DFT results

r²SCAN+rVV10 gives the (100) facet of KAlTe2 [I4/mcm] (terminated by Te over KAl) a surface formation energy of 0.31 J/m2.